Simulation summary

r2SCAN meta-GGA predicts that orthorhombic MnTiP [Pnma, #62] has a Drude plasma frequency of 1.74 eV, a root-mean-square Fermi velocity of 2.77 ×10⁵ m/s, a resistivity–mean free path product (ρλ) of 47.5 ×10⁻¹⁶ Ω m², a smallest principal plasma frequency of 1.46 eV, a highest plasma frequency ω$_{p}$ in any direction of 1.87 eV and an electrical resistivity times electron mean free path (ρ·λ) for transport along the best axis of 40.4 ×10⁻¹⁶ Ω m².
r2SCAN meta-GGA gives tetragonal Rh$_{2}$TiHf$_{3}$ [P4/mmm, #123] (remark: metallic, and in good metals electrons carry most of the heat) a bulk/shear modulus ratio of 2.72, a speed of longitudinal sound waves of 4.36 km/s, a sound velocity v$_{T}$ (shear mode) of 2.16 km/s, an average speed of sound of 2.43 km/s, a Debye temperature T$_{D}$ of 276 K and a κ$_{min}$ of 0.70 W/(m·K).
r2SCAN meta-GGA gives orthorhombic TiZrCuSe$_{4}$ [Imma, #74] a mean Bader charge on copper atoms of 0.48 e, a mean Bader charge on zirconium atoms of 1.99 e, a mean Bader charge on titanium atoms of 1.63 e and a mean Bader charge on selenium atoms of -1.03 e.
r2SCAN meta-GGA gives orthorhombic NdPS [Pnma, #62] an electron mass parallel to the b-axis of 0.29 m0, a m$_{e}$*[100] of 0.31 m0 and a conduction-band effective mass along c of 0.40 m0.
r2SCAN meta-GGA predicts that orthorhombic RhNi$_{3}$Fe [Cmcm, #63] has a N(E$_{F}$) of 0.91 per eV per atom.
r2SCAN meta-GGA gives cubic GaIrFeTi [F$\bar{4}$3m, #216] a magnetization M of 0.0 μB per atom.
r²SCAN+rVV10 predicts that Cs4SrSn3Se9 [R3] has a density of states effective mass for electrons of 0.44 m0, a N$_{c}$ at room temperature of 7.4e+18 cm⁻³, an energy distance from the lowest conduction band to the next of 0.57 eV, an effective mass (holes) of 5.8 m0, a hole density-of-states effective mass of 9.4 m0 and a hole effective density of states (Nv) at room temperature of 7.3e+20 cm⁻³.
r2SCAN meta-GGA gives orthorhombic InMnLaSe$_{3}$ [Pnma, #62] an avg. spin mag. moment per Mn (own + induced) of 4.89 μ_B.
r²SCAN+U predicts that monoclinic ScCuNaCl$_{6}$ [C2, #5] has a Cu quadrupolar coupling magnitude of 95.3 MHz, a highest-frequency Cu NQR line of 47.7 MHz, a main component V$_{zz}$ of the EFG tensor at Sc of 2.11 ×10²¹ V/m², an EFG asymmetry parameter η at the Sc site of 0.41, a Sc quadrupolar coupling magnitude of 11.2 MHz and a highest-frequency Sc NQR line of 2.37 MHz.
r²SCAN shifted to the HSE06 gap predicts that monoclinic IrInSr$_{2}$O$_{6}$ [P2$_{1}$/c, #14] has a refractive index extrapolated to infinite wavelength of 2.43, a high-frequency dielectric constant ε$_{∞}$ of 5.90, a n(589 nm) of 2.41, a birefringence in the long-wavelength limit of 0.085, a birefringence at 589 nm of 0.493 and a threshold energy for direct absorption of 1 per micrometer of 1.53 eV.
r2SCAN meta-GGA gives tetragonal Cr$_{2}$GdSi$_{2}$ [I4/mmm, #139] a magnetic polarization J of 0.96 T and an electron spin polarisation at ε$_{F}$ of -25 %.
r2SCAN meta-GGA predicts that tetragonal GaRh$_{2}$Mg [P4/mmm, #123] has a Rh 4d projected DOS at the Fermi level (states/eV per Rh atom) of 0.40, a Ga 4s projected DOS at the Fermi level (states/eV per Ga atom) of 0.024 and a Ga 4p projected DOS at the Fermi level (states/eV per Ga atom) of 0.17.